Computed values

Crystal, Case, Functional, Remark, Result
WCl5 adsorbed on a free monolayer of h-BN, "coverage 0.74 per nm², intact", rev-vdW-DF2//r²SCAN+rVV10, not checked against measurements, adsorption energy (negative if bound) -0.42 eV
"PhSH adsorbed on Ru(0001), with a full layer of H in fcc hollows", "coverage 0.99 per nm², intact", rev-vdW-DF2, not checked against measurements, adsorption energy (negative if bound) -0.65 eV
"H2S on W(110) precovered with 0.5 ML O in threefold hollow sites, (2×1) cell", "non-dissociative adsorption, θ = 0.88 nm⁻²", RPA@PBEsol//r²SCAN+rVV10, "not checked against measurements; at best metastable, as a reacted form is lower in r2SCAN+rVV10", adsorption energy (negative if bound) -0.60 eV
"atomic H adsorbed on fluorinated rutile SnO2(110), with 4.7 terminal F and 4.7 bridging F per nm²", coverage 0.78 per nm², r²SCAN+rVV10, "not checked against measurements; a self-trapped state could be lower; the gap nearly closes, so it's sensitive to the cell and method; depends on the slab's thickness", adsorption energy (negative if bound) -2.91 eV; adsorption energy (against half a free H2 molecule) -0.58 eV
"F2 on fully dehydroxylated α-quartz SiO2(0001), closed by siloxane bridges", "non-dissociative adsorption, θ = 0.70 nm⁻²", HSE06-D3//r²SCAN+rVV10, not checked against measurements, adsorption energy (negative if bound) -0.06 eV
NH3 on clean Cu(100), "non-dissociative adsorption, θ = 0.99 nm⁻²", rev-vdW-DF2, the same calculation in r2SCAN+rVV10 missed its lab check, adsorption energy (negative if bound) -0.76 eV
"SiH4 adsorbed on AlN(0001), with three F for every four top Al atoms", "coverage 1.00 per nm², intact", HSE06-D3//r²SCAN+rVV10, not checked against measurements; the slab has an unscreened polarization field; a bond of the surface opens, adsorption energy (negative if bound) -0.95 eV
Cl* on Ir(111) with 6.8 pre-adsorbed Cl* per nm², cell cross-section 1.03 nm^2, RPBE//rev-vdW-DF2, the same calculation in rev-vdW-DF2 missed its lab check on clean surfaces, adsorption energy (negative if bound) -2.28 eV; change in adsorption energy from the clean surface (positive if weaker) 0.29 eV